Computed values

trigonal Ba2PbS3 (P-3m1) was studied in LDA, where its hole effective mass (harmonic mean over directions) equals 0.467 m_e. Within r2SCAN, rhombohedral discandium trisulfide (Sc2S3) (R-3) (P = 2 GPa) is found to have a cell volume per atom of 21.1 Å³ per atom.